Computed values

Crystal	Functional	Ideal work of separation [J m⁻²]	Shortest interatomic distance across the interface [Å]	Dipole potential step across the interface [eV]
I-4 ZnAl2Te4(100) on Pca21 PtGeSe(010)	r²SCAN+rVV10	0.47	2.65	0.06